DFT results

transition-state theory on optB88-vdW//r2SCAN+rVV10 run on a-SiO₂ slab with 4.1 surface OH per nm², reaction O-H* + HfCp2Me2 → O-Hf(C5H5)2Me* + CH4 (HfCp2Me2 = bis(cyclopentadienyl)dimethylhafnium) at a full inhibitor layer of trimethoxy(propyl)silane (bound by Si(nPr)(OMe)3 + H* → SiC5H13O2* + CH4O; 2.8 per nm²), 1.45 nm² cell, gas at 10 Pa (remark: not checked against measurements; from a constrained structure, not a true saddle; one patch of a glass that a learned potential made; the slab has a lower form; with estimated vibrations) finished: base-10 logarithm of the unimolecular rate constant from the adsorbed state in s⁻¹ at 250 °C = -33.1